{"compound": "CsCl-type nickel monoaluminide", "method": "DFT-LDA", "remark": "doubtful: it includes the strain energy of another functional's geometry", "ΔEf [eV/atom]": -0.67, "measured": "formation enthalpy -28.3 kcal/mol (CsCl type, 298 K)"}
{"compound": "Co3Ni5Ge5Si3", "space_group": "Pm", "method": "GGA-PBE", "ΔEf [eV/atom]": -0.36}
{"compound": "Zr3Ta3Al2C4", "space_group": "P-3m1", "method": "LAK", "remark": "doubtful: it includes the strain energy of another functional's geometry", "ΔEf [eV/atom]": -0.75}
{"compound": "SnSi2Ge3", "space_group": "No. 156", "method": "PET-MAD-S 1.6 (machine-learned potential)", "ΔEf [eV/atom]": 0.07}
{"compound": "Au3Co", "space_group": "No. 221", "method": "GGA-PBE", "remark": "not the ground state; doubtful: it includes the strain energy of another functional's geometry", "ΔEf [eV/atom]": 0.29}
{"compound": "Nb2TaGe6", "space_group": "No. 21", "method": "GGA-PBEsol", "ΔEf [eV/atom]": -0.42}
{"compound": "TlBiSSe", "space_group": "C2/m", "method": "GGA-PBE", "ΔEf [eV/atom]": -0.43}
{"compound": "Zn4TeSe2O", "space_group": "No. 111", "method": "RPBE", "remark": "doubtful: it includes the strain energy of another functional's geometry", "ΔEf [eV/atom]": -0.64}
{"compound": "TiNb3O8", "space_group": "No. 65", "method": "MACE-MPA-0 (machine-learned potential)", "ΔEf [eV/atom]": -2.75}
{"compound": "ScCsBr3", "space_group": "No. 221", "method": "GGA-PBEsol", "ΔEf [eV/atom]": -1.77}
{"compound": "Ga2Al2PAs2Sb", "space_group": "No. 8", "method": "MACE-MPA-0 (machine-learned potential)", "ΔEf [eV/atom]": -0.35}
{"compound": "tetragonal zirconium(IV) oxide", "method": "GGA-PBEsol", "ΔEf [eV/atom]": -3.50, "measured": "ZrO2 (phase not stated): formation enthalpy -1096.7 kJ/mol"}
{"compound": "YScN2", "space_group": "No. 123", "method": "GGA-PBE", "remark": "doubtful: it includes the strain energy of another functional's geometry", "ΔEf [eV/atom]": -1.73}
{"compound": "AlGaScYN4", "space_group": "No. 10", "method": "GGA-PBEsol", "remark": "doubtful: it includes the strain energy of another functional's geometry", "ΔEf [eV/atom]": -1.16}
{"compound": "Mo3WS8", "space_group": "No. 8", "method": "PET-OMat-S+D3(BJ) (machine-learned potential)", "ΔEf [eV/atom]": -1.00}
{"compound": "ZnAuHf4", "space_group": "No. 12", "method": "GGA-PBEsol", "ΔEf [eV/atom]": -0.32}